{"formula": "zinc-blende GaAs", "sg": "F-43m", "case": "Se on As's site next to a vacancy of Ga, charge 0, spin 1, about Cs symmetry, nucleus: As with 4 Ga at 2.45 to 2.48 Å, 4.09 Å from the atom with the most spin, mean of 2 alike", "xc": "HSE", "remark": "the ground state is unsure; the isotropic part lacks core polarization; in a test radical the isotropic part was over 25% off the all-electron value", "isotropic part of the ⁷⁵As hyperfine interaction [MHz]": 14.2, "⁷⁵As anisotropic hyperfine constant b (A∥ = a + 2b) [MHz]": 8.49}